Compound & System & Theory & Remark & Shortest bond length Cr-C [Å] & Longest bond length Cr-C [Å] & Bond length Cr-O (to the surface) [Å] & Height above the adsorbate-free surface's top heavy atom [Å] \\
\hline
monoclinic HfO2(-111) hydroxylated to 2.3 bridged and 2.3 terminal OH groups/nm² & Cr atom (in C5CrO5; bonded to 5 C, and to O of the surface) of the adsorbed product of the step Cr(CO)6 → Cr(CO)5* + CO, coverage 0.76 per nm² & r²SCAN+rVV10 & the product may have lower forms & 1.83 & 1.93 & 2.17 & 1.9 \\